Calculated properties

- metal-insulator-metal stack of monoclinic (010) ZrO<sub>2</sub> with (001) TiN electrodes and an additional oxygen dose of 5.5 × 10¹⁴ atoms/cm², Zr atom (bonded to 6 O at 2.03 to 2.31 Å and 1 F at 2.14 Å; bonded to the added F; 3.3 Å into the monoclinic ZrO2(010) from the electrode's outer plane) at F on O's site (2.0 Å into the monoclinic ZrO2(010) from the electrode's outer plane) in a stack: LAK ΔSCF on r²SCAN geometries (remark: atoms' shifts narrowly missed their lab check; one small model of the interface; a final state screened by an electron from the metal, up to 1 eV under the poorly screened one; the oxide's binding energies are probably too high) Zr 3d BE shift vs. ZrF<sub>4</sub>(g) (solid from E<sub>F</sub>, gas from E<sub>vac</sub>) -8.72 eV